DFT results

GGA-PBEsol gives a (010)-oriented film of GaAl$_2$P$_3$ (gallium aluminum phosphide) (about 12 Å thick ({110} on the underlying cubic axes)) an ionization potential of 5.55 eV.
PBE+D3(BJ) gives the (11-20) surface of GaAlSb2 [P3m1] (8.7 Å film) an ionization potential of 4.89 eV.
GGA-PBE predicts that a wurtzite InN(10-10) slab (6.2 Å film) has an ionization potential of 5.19 eV.
HSE06@PBE predicts that a (110) slab of CsCl (cesium chloride) [Pm-3m] (16.8 Å film) has an ionization potential of 6.45 eV. Measurements on CsCl (Pm-3m) find an ionisation energy of 7.71 eV (photoelectric threshold).
PBE+D3 gives a Te$_2$Se(100) slab [C2] (14.4 Å film) an ionization potential of 4.70 eV.
revPBE predicts that a monoclinic AlGaO$_3$(100) slab (15.7 Å film) has an ionization potential of 6.80 eV.
rev-vdW-DF2 gives a 2D form of ZrOS [P3m1] (1 layer) (remark: doubtful) an ionization potential of 5.01 eV.
r²SCAN gives a (11-20) slab of ScInN$_2$ (scandium indium nitride) [P3m1] (8.9 Å film) an ionization potential of 4.71 eV.
PBEsol+D3 predicts that a 2D form of CdCl$_2$ (cadmium chloride) [R-3m] (2 layers) has an ionization potential of 8.08 eV.
PBEsol+D3(BJ) gives the (111) surface of Cs2SnI6 [Fm-3m] (13.3 Å film) an ionization potential of 5.62 eV. As measured, Cs2SnI6 (Fm-3m) has an ionisation energy of 5.92 eV (approximate value, X-ray photoelectron spectroscopy).
HSE predicts that a 2D form of Hf$_3$TiS$_8$ (hafnium titanium sulfide) [P2/m] (1 layer) has an ionization potential of 6.79 eV.
HSE06@PBE predicts that a (11-20) slab of Li$_2$TaNbO$_6$ (lithium tantalum niobium oxide) [R-3] (7.8 Å film) has an ionization potential of 8.11 eV.
revPBE predicts that an In$_3$P$_2$As(100) slab [Imm2] (6.3 Å film) has an ionization potential of 4.98 eV.
r²SCAN predicts that a (010) film of InI (about 12 Å thick, with Na for the outermost In) has an ionization potential of 4.08 eV.
PBE+D3(BJ) gives a 2D form of rhombohedral Bi$_2$Se$_3$ [R-3m] (1 layer) an ionization potential of 5.91 eV.
GGA-PBE gives a Ga$_2$AlP$_2$Sb(11-20) slab [P3m1] (4.1 Å film) an ionization potential of 5.45 eV.
RPBE+D3 predicts that a wurtzite GaAs(10-10) slab (10.3 Å film) has an ionization potential of 4.72 eV. Measurements on GaAs (F-43m) find an ionisation energy of 5.47 eV (vacuum-cleaved surface).
GGA-PBE predicts that a (010) slab of YSc$_2$In$_2$N$_5$ (yttrium scandium indium nitride) [Imm2] (7.0 Å film) has an ionization potential of 3.92 eV.
GGA-PBE gives a 2D form of Ge$_2$SSe an ionization potential of 4.67 eV.
WC gives a wurtzite MgTe(10-10) slab [P6$_3$mc] (16.0 Å film) an ionization potential of 5.83 eV.
HSE06@PBE gives the (100) surface of In2GaP3 [I-4m2] (4.1 Å film) an ionization potential of 5.80 eV.
vdW-DF-cx gives an In$_3$PAsSb(100) slab [Imm2] (4.4 Å film) an ionization potential of 4.71 eV.
PW91 gives a Cd$_5$S$_4$Se(11-20) slab [R3m] (6.2 Å film) an ionization potential of 5.72 eV.
r2SCAN+D4 gives a (10-10) slab of lonsdaleite (C) (8.7 Å film, hydrogen-capped) an ionization potential of 3.08 eV.